First-principles data

| Formula | Symmetry | Theory | Result |
|---|---|---|---|
| monoclinic Li3 Pm1 Te6 Tm2 | C2/m, No. 12 | r²SCAN+rVV10 | me* 0.40 m_e |
| orthorhombic Cs2 Pa1 S3 | Cmcm, No. 63 | r²SCAN+rVV10 | magnitude of the spin contribution to the protactinium magnetic moment in the presence of SOC 0.69 Bohr magnetons; net spin magnetic moment including spin–orbit interaction 0.97 μB per formula unit |
| trigonal Fe1 Ge3 Mn4 | P-31m, No. 162 | r²SCAN | logarithmic volume derivative of the magnetic moment 0.81; bulk modulus under hydrostatic loading 107 GPa |
| La2Co5Ga4 | Fmmm | r²SCAN | average atomic basin volume of lanthanum from Bader analysis 21.9 Å³; average atomic basin volume of cobalt from Bader analysis 15.8 Å³; average atomic basin volume of gallium from Bader analysis 16.5 Å³ |
| Na2RhTeO6 | R3 | r²SCAN | highest spin moment in any atom-centred sphere 0.50 Bohr magnetons |
| Ca2Pt4GaSi3 | P-4m2 | r²SCAN | absolute value of the nuclear quadrupole coupling constant of gallium 13.5 MHz; highest Ga NQR frequency 6.75 MHz |
| hexagonal B4 Ca1 Ta1 | P6/mmm, No. 191 | r²SCAN | absorption cross section per particle volume (C_abs/V) for a small sphere immersed in water, 400 to 700 nm 16 μm²/μm³; absorption cross section per particle volume (C_abs/V) for a small sphere immersed in water, 700 to 1350 nm 4.2 μm²/μm³ |
| orthorhombic Mg1 N1 Y3 | Cmmm, No. 65 | r²SCAN | lightness (L*) 75; a* coordinate in CIELAB color space -3; b* (CIELAB color) 1; C* (CIELAB color) 4 |
| monoclinic Ni1 O5 Tc1 | C2/c, No. 15 | r²SCAN+U shifted to the HSE06 gap | refractive index n (λ → ∞) 2.07; high-frequency dielectric constant 4.27; refractive index at a wavelength of 589 nm 2.18; optical anisotropy Δn in the long-wavelength limit 0.073; 589 nm birefringence 0.094; energy at which direct absorption first reaches 1 per micrometre 2.87 eV |
| monoclinic Cs2 F8 Ru1 | C2/m, No. 12 | r²SCAN | VB1–VB2 splitting in the spin channel of the VBM 0.17 eV; energy separation between the spin-up and spin-down valence-band maxima 0.20 eV |
| perovskite LaErO3 | - | r²SCAN | electron DOS effective mass 3.5 m_e; effective density of states for electrons at T = 300 K 1.6e+20 cm⁻³; energy separation to the next conduction band 0.10 eV; effective mass (holes) 2.8 m_e; hole density-of-states effective mass 7.3 m_e; valence band effective density of states Nv at 300 K 5e+20 cm⁻³ |
| tetragonal Ag1 O2 Ra1 | P4/mmm, No. 123 | r²SCAN | mean atomic volume 17.9 A^3/atom |
| orthorhombic C2 Re1 Tm2 | Pnma, No. 62 | r²SCAN | orbital-resolved DOS at EF for Tm 5d (eV⁻¹ per Tm atom) 0.40; orbital-resolved DOS at EF for Re 5d (eV⁻¹ per Re atom) 0.42; orbital-resolved DOS at EF for C 2p (eV⁻¹ per C atom) 0.13 |
| Ba2Sr3CaS6 | C2/m | HSE | calculated smallest direct gap 3.62 eV; calculated band gap in the presence of spin-orbit coupling 3.25 eV |
| monoclinic Ca1 O5 Te1 Zn1 | C2/c, No. 15 | r²SCAN | me* at 4° from the (100) plane normal 0.38 m_e; me* along b 0.39 m_e; electron effective mass at 4° from the c axis 0.41 m_e |
| ZrTi2Pd4P4 | Pm | r²SCAN | orbital-resolved DOS at EF for Zr 4d (eV⁻¹ per Zr atom) 0.18; orbital-resolved DOS at EF for Ti 3d (eV⁻¹ per Ti atom) 0.42; orbital-resolved DOS at EF for Pd 4d (eV⁻¹ per Pd atom) 0.080; orbital-resolved DOS at EF for P 3p (eV⁻¹ per P atom) 0.073 |